r2SCAN predicts that cubic CaLaAuGa (F-43m) has a density of states within about 0.2 eV of the Fermi level of 0.590 states/eV per atom and a mean Fermi velocity of 5.085 10⁵ m/s.
PBEsol gives cubic MgZrPdAg (F-43m) a density of states within about 0.2 eV of the Fermi level of 0.775 states/eV per atom, a mean Fermi velocity of 4.005 10⁵ m/s, a shear modulus (Hill average) of 34.37 GPa, a Young's modulus (Hill average) of 94.03 GPa, an elastic constant C11 of 148.4 GPa and an elastic constant C12 of 104.0 GPa.